DFT results

ordered Hf₀.₅Zr₀.₅O₂ (Pc), carbon–nitrogen defect pair (C_O–N_O), polar orthorhombic phase, Hf and Zr in alternate (001) planes, charge +3, at a 4-fold site of O and a 3-fold site of O, C1 symmetry, local vibrational mode: the 2nd highest of 3, mainly a stretch of O-C
functional: DFT (r2SCAN)
remark: its lab check passed, but had no case like this; the structure may be metastable in r2SCAN
change in harmonic vibrational frequency on ¹⁵N labelling of the ¹⁴N atom of the defect: -0.7 cm⁻¹
harmonic vibrational frequency shift on substituting ¹³C for the defect's ¹²C: -27.9 cm⁻¹
¹⁶O → ¹⁸O isotope shift of the harmonic frequency for an O atom 1.37 Å from the defect C atom: -15.7 cm⁻¹

an O vacancy near the interface of amorphous ZrO2 on amorphous Al2O3, 0.6 Å into the amorphous ZrO2 from interface 1, total charge 0, reaction: the O vacancy + H2 → 2 H on its cations
functional: HISS
remark: one path at one site in one model; the H2 is bound to the site; an end point may not be fully relaxed; not checked against measurements
energy of the final state with respect to the neutral site plus free H₂: -0.75 eV

adsorbed AlH₂Cl on the Al-terminated ZrAl₃(110) slab in the D0₂₃ structure
functional: RPBE//rev-vdW-DF2
remark: the same calculation in rev-vdW-DF2 missed its lab check on binding energies
harmonic-oscillator adsorption free energy at 10 Pa, 200 °C: -0.41 eV
harmonic-oscillator adsorption free energy at 10 Pa, 300 °C: -0.15 eV
harmonic-oscillator adsorption free energy at 10 Pa, 400 °C: 0.11 eV

Dy2O3 (Ia-3), interstitial Ru
functional: hybrid DFT (HSE06)
remark: a lower state may be missing; less sure for a partly filled d or f shell; the host's gap may be too narrow; this method missed its lab check
charge-state transition level (3+/4+) referenced to the VBM: 0.51 eV
charge-state transition level (3+/4+) under the CBM: 4.95 eV
charge-state transition level (2+/3+) referenced to the VBM: 1.39 eV
charge-state transition level (2+/3+) under the CBM: 4.07 eV
charge-state transition level (+/2+) referenced to the VBM: 3.59 eV
charge-state transition level (+/2+) under the CBM: 1.88 eV

Rh(CH₃)(PF₃)₂ on Rh(100)
functional: rev-vdW-DF2
remark: this method missed its lab check; a bond is so stretched that an adsorbate may be little more than its pieces
formation energy E_f with respect to solid rhodium and gaseous CH₄, HF, PH₃ and H₂: -5.11 eV

amorphous ternary oxide containing gallium and zinc in a mole ratio of 1 to 5, O atom (bonded to 4 Zn; 2.86 Å from the defect) at interstitial H (charge -1; as H on metal; nearest metals Zn at 1.6 Å, Zn at 1.7 Å, Zn at 2.8 Å, Zn at 3.1 Å and Zn at 3.2 Å)
functional: LAK on r2SCAN geometries
remark: such values missed their lab check; a learned potential made the glass; usually not the lowest form at this charge; includes a lasting rearrangement of the glass
¹⁷O quadrupolar coupling constant C_Q: -1.56 MHz

reaction MoCpN* + H* → MoN* + CpH* on Mo/N-terminated β-Mo2N(001)
functional: rev-vdW-DF2
remark: this method puts whole depositions too far uphill
reaction energy relative to isolated adsorbed species, without coadsorbate interactions: 0.52 eV

amorphous indium gallium zinc oxide with an atomic ratio of In:Ga:Zn = 2:1:1, metal atom (of those within 4 Å) whose 1s level changes most at interstitial H (charge +1)
functional: HSE06 on r2SCAN geometries
remark: such values missed their lab check; a learned potential made the glass; some sites aren't minima in HSE06; some sites include a lasting rearrangement of the glass
arithmetic mean of the unsigned ⁶⁷Zn quadrupole couplings C_Q (eQV_zz/h) at 7 such zinc sites: 32.3 MHz
7-site minimum of the magnitude of C_Q = eQV_zz/h for Zn-67 where the atom in question is Zn: 9.1 MHz
largest absolute ⁶⁷Zn NQCC (C_Q) of 7 sites with Zn in that position: 52.0 MHz
1σ width of the distribution of zinc-67 quadrupolar coupling (C_Q) magnitudes over 7 Zn sites: 17.3 MHz